Computed values

| crystal | system | functional | remark | result |
|---|---|---|---|---|
| ZrCp(NMe2)3 adsorbed on fluorinated α-Al2O3(0001), with 15.3 bridging F per nm² | not dissociated, surface concentration 0.73E14 cm-2 | rev-vdW-DF2//r²SCAN+rVV10 | not checked against measurements | adsorption energy (negative if bound) -0.50 eV |
| HCHO on Ru(10-15) | - | optB88-vdW//rev-vdW-DF2 | the same calculation in rev-vdW-DF2 missed its lab check | adsorption energy (negative if bound) -1.79 eV; formation energy (against CH4(g), H2O(g) and H2(g)) 0.48 eV |
| CF on the (0001) face of low-quartz SiO<sub>2</sub> bearing 9.7 geminal silanol groups per nm² | not dissociated, surface concentration 0.70E14 cm-2 | RPBE-D3//r²SCAN+rVV10 | the same calculation in r2SCAN+rVV10 missed its lab check; at best metastable, as a reacted form is lower in r2SCAN+rVV10 | adsorption energy (negative if bound) -0.16 eV |
| AlHMe2 adsorbed on bare Si(100), with buckled dimers (p(2×2)) | not dissociated, surface concentration 0.85E14 cm-2 | ωB97M-V//r²SCAN+rVV10 | the same calculation in r2SCAN+rVV10 missed its lab check; counts from the monomer, though the vapour can be largely dimers; at best metastable, as a reacted form is lower in r2SCAN+rVV10 | adsorption energy (negative if bound) -1.35 eV |